Q: What does r2SCAN meta-GGA give for Fe₇Nb₆ μ phase?
A: The bulk modulus is 175 GPa.

Q: What does r2SCAN meta-GGA give for the europium iron antimonide EuFe₄Sb₁₂ (space group #204)?
A: The bulk modulus is 73 GPa.

Q: What does r²SCAN+rVV10 give for C12H30N4O4 (space group P-1)?
A: The bulk modulus is 18 GPa.

Task: estimate the r2SCAN meta-GGA result for intermetallic HfPd₆Zn₅ (space group #65).
Answer: bulk modulus 160 GPa

Task: estimate the r2SCAN meta-GGA result for intermetallic Y₃Cu₂Ag (space group #123).
Answer: bulk modulus 74 GPa

Task: estimate the r2SCAN meta-GGA result for intermetallic CaAg₄Zn₈ (space group #139).
Answer: bulk modulus 83 GPa

Q: What does r2SCAN meta-GGA give for intermetallic LuOs₂ (space group #194)?
A: The bulk modulus is 239 GPa.

Task: estimate the r2SCAN meta-GGA result for Si₅O₂₅P₆ (space group #148).
Answer: bulk modulus 88 GPa

Q: What does r2SCAN meta-GGA give for Pr4C2Cl5 (space group Immm)?
A: The bulk modulus is 40 GPa.

Q: What does r²SCAN+rVV10 give for the bismuth magnesium telluride Bi₂MgTe₄ (space group #166)?
A: The bulk modulus is 32 GPa.

Q: What does r2SCAN meta-GGA give for the yttrium palladium aluminum germanide Y₂Pd₄AlGe₃ (space group #115)?
A: The bulk modulus is 127 GPa.

Task: estimate the r²SCAN+rVV10 result for Sr2ScGaTe5 (space group Cmc21).
Answer: bulk modulus 37 GPa